Simulation summary

| formula | system | functional | remark | log10 of the rate constant of the reaction from the adsorbed state in s⁻¹ (250 °C) |
|---|---|---|---|---|
| amorphous Al₂O₃ with 7.2×10¹⁴ OH/cm² | reaction Hthd → thd* + H* (by O-H scission; Hthd = 2,2,6,6-tetramethyl-3,5-heptanedione (enol)), supercell area 2.22 nm², p_gas = 10 Pa | transition-state theory on HSE06-D3(BJ)//r2SCAN+rVV10 | r2SCAN+rVV10 missed its lab check on sticking probabilities; one patch of a glass that a learned potential made; the slab has a lower form; with estimated vibrations | 4.6 |